HSE06 run on LuNi₄Ga₂Al [R3̄m], under biaxial strain of -1% in the (101̄0) plane finished: atomic volume = 13.8 Å^3/atom
r2SCAN+rVV10 run on PdPtB [Pmn2₁] finished: density of states within about 0.4 eV of the Fermi energy = 0.250 states/eV per atom
r2SCAN+D3(BJ) run on IrSn [P2₁/c] (remark: doubtful: it includes the strain energy of another functional's geometry) finished: ΔH_f = -0.09 eV/atom
vdW-DF2 run on Sr₂NiAu [P6₃/mmc] finished: theoretical energy band gap = 0.00 eV
PBEsol run on FePd₂Ni [P2/m] finished: softest optical mode frequency at q = 0 (negative if unstable) = 74.21 cm^-1
PBEsol run on NaLi₂AcBi₂ [P3̄m1] finished: bulk modulus = 36 GPa
PBEsol run on Cu3AuS2 [R32] finished: electron band mass = 0.58 m_0
HSE06 run on Ti₃ZrBi₂P₂ [P6̄m2], 23% unlike-species pairs, P3m1 ordering (remark: doubtful: it includes the strain energy of another functional's geometry) finished: ΔH_f = -0.92 eV/atom